Simulation summary

1. Mo substituting for W adjacent to V_S in free-standing monolayer 2H-WS$_{2}$: hybrid DFT (HSE06) (remark: such values missed their lab check) (-/0) charge transition level above the VBM 1.78 eV, (-/0) charge transition level below the CBM 0.58 eV, ε(0/-1) − E$_{vac}$ -4.33 eV
2. an extra Ru atom in amorphous Nb2O5, mean over cells' lowest sites: DFT (r2SCAN) (remark: not checked against measurements; a learned potential made the glass; an electronic state is unsure) (2+/3+) charge transition level above the VBM 1.76 eV
3. Mo-for-Zr substitution in a freestanding 1T-phase ZrS$_{2}$ monolayer: hybrid DFT (HSE06) (remark: such values missed their lab check) (0/+) charge transition level above the VBM 0.51 eV, (0/+) charge transition level below the CBM 1.55 eV, ε(+1/0) − E$_{vac}$ -6.60 eV, (-/0) charge transition level above the VBM 1.05 eV, (-/0) charge transition level below the CBM 1.01 eV, ε(0/-1) − E$_{vac}$ -6.06 eV
4. c-BN, Ta in an interstitial position (Ta$_\text{i}$): r²SCAN with HSE06 band edges (remark: a lower state may be missing; not converged with the cell's size; spin-orbit coupling matters here, and is left out; less sure for a partly filled d or f shell; the host's gap may be too narrow) (-/+) charge transition level above the VBM 4.29 eV, (-/+) charge transition level below the CBM 1.50 eV
5. anatase TiO$_{2}$ [I4$_{1}$/amd, No. 141], Ni-for-Ti substitution (Ni$_\text{Ti}$): G0W0@r²SCAN + r²SCAN relaxation energies (remark: less sure for a partly filled d or f shell; the host's gap is unsure; a doubtful quasiparticle; not converged with the cell's size; not checked against measurements) (2+/3+) charge transition level above the VBM 0.05 eV
6. zincite (ZnO), Bi-for-Zn substitution (Bi$_\text{Zn}$), in its lowest form at each charge: hybrid DFT (HSE06) (remark: not checked against measurements) (+/2+) charge transition level above the VBM 0.38 eV, pressure coefficient of the energy separation from the VBM up to the (+2/+1) level -16 meV/GPa, pressure coefficient of E$_{C}$ − ε(+2/+1) 32 meV/GPa
7. zinc-blende InP [F$\bar{4}$3m, No. 216], K-for-In substitution (K$_\text{In}$): hybrid DFT (HSE06) (remark: a charge may not be stable; not converged with the cell's size) (-/0) charge transition level above the VBM 0.70 eV, (-/0) charge transition level below the CBM 0.72 eV, (2-/-) charge transition level above the VBM 0.93 eV, (2-/-) charge transition level below the CBM 0.49 eV
8. orthorhombic ordered Hf$_{0.5}$Zr$_{0.5}$O$_{2}$ [Cmmm, No. 65], N in an interstitial position (N$_\text{i}$): hybrid DFT (HSE06) (remark: a lower state may be missing; the host's gap may be too narrow; this method missed its lab check) (2+/3+) charge transition level above the VBM 1.43 eV, (2+/3+) charge transition level below the CBM 3.88 eV, (3-/-) charge transition level above the VBM 3.47 eV, (3-/-) charge transition level below the CBM 1.85 eV